SSc3Te (Pnma) was studied in DFT-r2SCAN, where its calculated density equals 4.68 g/cc, its signed distance to the hull of all other phases (positive above) equals 29 meV per atom, its cohesive energy per atom equals 4.84 eV per atom and its density of states at the Fermi energy equals 0.66 per eV per atom. Within DFT-r2SCAN, the Ag5Ba2S6Y(10-1) surface (C2/m) is found to have an E_surf of 0.51 J/m². BiInO4 (Cmmm) was studied in DFT-HSE06, where its calculated E_g equals 0.78 eV. Within DFT-r2SCAN, the CsK3Li12O16Si4(101) surface (I4/m) (remark: may be polar) is found to have an E_surf of 0.69 J/m². Within DFT-r2SCAN, AuGe17N18Zr36 (P-6m2) is found to have an atomic volume of 15.9 Å^3/atom. Within DFT-r2SCAN, Co5Ti4Y (P4/mmm) is found to have a modulus of rigidity of 77 GPa and a Young's modulus of 194 GPa. Within DFT-r2SCAN, a neutral Hf vacancy in Ba4HfTi3O12 (I4mm) is found to have a net moment change per monovacancy (ΔM_vac) of 2 μB. Within DFT-r2SCAN, the Mg2O8Sn3(10-12) surface (P63mc) (remark: may be polar) is found to have an E_surf of 1.35 J/m². A neutral vacancy on the O sublattice in Ruddlesden-Popper Ca3O7Ru2 was studied in DFT-r2SCAN, where its net moment change per monovacancy (ΔM_vac) equals 0.00 μB. SiO2 (Fd-3m) was studied in DFT-r2SCAN, where its bulk modulus K equals 157 GPa. Experiment gives SiO2 (amorphous) a bulk modulus of 36.9 GPa. AuBe5-type Ni5Zr was studied in DFT-r2SCAN, where its bulk modulus K equals 197 GPa. Within PET-MAD, on structures that it relaxed and DFT didn't, the MnNi4Zn3(01-18) surface (R-3m) (remark: on (01−18), with the saddle 0.95 eV below the gas) is found to have a H2S dissociation barrier starting from the gas-phase molecule, with energies and relaxed structures from a machine-learned interatomic potential of 0.00 eV.